| formula | symmetry | functional | result |
|---|---|---|---|
| tetragonal SnLa2Sb4 | P-4m2 | r2SCAN+rVV10 | absorption cross section per unit volume of a small sphere in water from 400 to 700 nm 14 μm²/μm³; absorption cross section per unit volume of a small sphere in water from 700 to 1350 nm 7.0 μm²/μm³ |
| monoclinic Y2DyTl3Se6 | C2/m | r2SCAN+rVV10 | average volume per atom 28.5 Å3/atom |
| monoclinic MgRbCsBr4 | P21/m | r2SCAN+rVV10 | electron band mass 0.36 m_0 |
| tetragonal MnMgLa2Sr2O8 | P4/mmm | HSE06 | calculated minimum direct band gap 1.58 eV |